Task: estimate the HSE06 hybrid DFT result for H interstitial near the interface of SiO2 on both c-plane faces of 4H-SiC (model no. 3) (1.2 Å into the amorphous SiO2 from interface 1, the Si face, (0001), of 4H-SiC against SiO2, bonded to 1 C at charge +1, bonded to 1 Si at charge -1) (remark: one site in one model).
Answer: net spin moment (charge state 0) 1 μB, length of the H atom's shortest bond, to C (charge state 0) 1.091 Å, intrinsic atomic orbital (IAO) charge of the H atom (charge state 0) 0.19 e and largest Hirshfeld spin of one atom, on Si (charge state 0) 0.55 μB

Q: What does HSE06 hybrid DFT give for a Ga dangling bond (backed by two As and one O) with Ge in place of the Ga near the interface of Al2O3 on Ga-terminated GaAs(001) (0.7 Å into the GaAs from interface 1, the upper cation-terminated (001) face of GaAs against Al2O3) (remark: one site in one model)?
A: The net spin moment (charge state +2) is 0.00 μB, the length of the Ge atom's shortest bond, to O (charge state +2) is 1.774 Å and the intrinsic atomic orbital (IAO) charge of the Ge atom (charge state +2) is 0.79 e.

Task: estimate the HSE06+D3(BJ) result for interstitially incorporated O close to where an amorphous HfO2 film meets a single layer of WSe2 (layer: amorphous HfO2, distance from interface 2: 6.8 Å, bonded atoms: 2 Hf + 1 O (charge 0), 3 Hf (charge -2)) (remark: one site in one model).
Answer: net spin moment (charge state 0) 0.00 μB, length of the O atom's shortest bond, to O (charge state 0) 1.447 Å and intrinsic atomic orbital (IAO) charge of the O atom (charge state 0) -0.41 e

Task: estimate the HSE06 hybrid DFT result for near-interface O interstitial in the m-HfO2(001)/a-SiO2 stack (6.3 Å into the monoclinic HfO2 from interface 1, bonded to 3 Hf + 1 O at charge +2, bonded to 3 Hf at charge -2) (remark: one site in one model).
Answer: net spin moment (charge state +2) 0.00 μB, length of the O atom's shortest bond, to O (charge state +2) 1.448 Å and intrinsic atomic orbital (IAO) charge of the O atom (charge state +2) -0.38 e

Q: What does HSE06 hybrid DFT give for interstitial Si near the interface of HfO2/SiO2 on Si(001) (1.7 Å into the amorphous SiO2 from interface 2, the first interface of SiO2 with HfO2, bonded to 2 O at charge +2, bonded to 3 O + 1 Si at charge 0) (remark: one site in one model)?
A: The net spin moment (charge state +1) is 1 μB, the length of the Si atom's shortest bond, to O (charge state +1) is 1.760 Å, the intrinsic atomic orbital (IAO) charge of the Si atom (charge state +1) is 0.55 e and the largest Hirshfeld spin of one atom, on Si (charge state +1) is 0.54 μB.

Task: estimate the HSE06 hybrid DFT result for the H-decorated V_N near the interface between Si3N4 and the polar GaN surfaces (1.4 Å from the N-face GaN (000-1) interface (interface 2) into the amorphous Si3N4) (remark: one site in one model; the passivant doesn't stay bonded at the defect).
Answer: net spin moment (charge state +1) 1 μB, length of the H atom's shortest bond, to N (charge state +1) 1.044 Å, intrinsic atomic orbital (IAO) charge of the H atom (charge state +1) 0.33 e and largest Hirshfeld spin of one atom, on Si (charge state +1) 0.45 μB

Task: estimate the HSE06 hybrid DFT result for near-interface C_O with added H in a-SiO2/a-InGaZnO4 (model 2) (3.7 Å deep in a-InGaZnO4, measured from interface 1) (remark: one site in one model).
Answer: net spin moment (charge state +3) 0.00 μB

Q: What does HSE06 hybrid DFT give for interstitial-type O defect near the boundary of non-crystalline Al2O3 on non-crystalline InGaZnO4 (within amorphous Al2O3, 5.0 Å off interface 2, attached to 1 O in charge state q = +2, to 3 Al in charge state q = -2) (remark: one site in one model; its depth differs with its charge)?
A: The net spin moment (charge state +1) is 1 μB, the length of the O atom's shortest bond, to O (charge state +1) is 1.300 Å, the intrinsic atomic orbital (IAO) charge of the O atom (charge state +1) is -0.17 e and the largest Hirshfeld spin of one atom, on O (charge state +1) is 0.48 μB.

Q: What does HSE06 hybrid DFT give for a vacant Ge site near the interface between a SiO2 layer and the underlying Si0.75Ge0.25(110) held at the in-plane lattice constant of Si (in the Si0.75Ge0.25, 6.8 Å away from interface 1, site bonded to 1 germanium and 3 silicon atoms) (remark: one site in one model)?
A: The net spin moment (charge state +1) is 1 μB, the shortest distance across the vacancy, Si-Ge (charge state +1) is 2.98 Å and the largest Hirshfeld spin of one atom, on Si (charge state +1) is 0.44 μB.